initially unmodified, bare monoclinic WO3(001) in which 0.9 O per square nanometre have each given way to 2 F, surface unit cell of 1.08 nm²
functional: r²SCAN+rVV10
remark: from a provisional projection
average F-W ICOHP for added F bonded to 2 W (at least one of them more than 0.6 Å above the F): -3.25 eV
average order of the F–W bonds as given by ICOBI for introduced fluorine (coordinated by 2 W, at least one exceeding its height by more than 0.6 Å): 0.33